Calculated properties

r2SCAN+rVV10 predicts that a surface Si atom (bonded to 3 Si, and to C of the adsorbate; level with the adsorbate-free surface's top heavy atom) beside reacted CH2 (turned into CH3 (with H from the slab, on Si)) on Si(111) surface with each outermost Si atom capped by one H atom (θ = 0.87 nm⁻²) (remark: other products may be lower) has a bonded Si–Si distance of 2.35 Å and a silicon–carbon bond distance to the adsorbate of 1.89 Å.